Computed values

Formula  System  Functional  Remark  Log10 of the zero-point-corrected forward rate per second (at 125 °C)  Log10 of the zero-point-corrected forward rate per second (at 400 °C)  Log10 of the zero-point-corrected reverse rate per second (at 125 °C)  Log10 of the zero-point-corrected reverse rate per second (at 400 °C)
oxygen monovacancy in the near-interface region of nitrogen-incorporated SiO2 on the 4H-SiC polar faces  0.4 Å into the amorphous SiO2 from interface 1, the Si face, (0001), of 4H-SiC against nitrided SiO2, total charge 0, reaction: Si-Si + HCl → Si-Cl + H-Si  r2SCAN+rVV10 + transition-state theory with a kT/h prefactor  one path at one site in one model; may include a change elsewhere in the stack; not checked against measurements  5.1  8.5  -7.9  0.8